| Formula | Space group | Method | ΔH_f [eV per atom] |
|---|---|---|---|
| Sr3In11 | Immm | DFT-r2SCAN | -0.42 |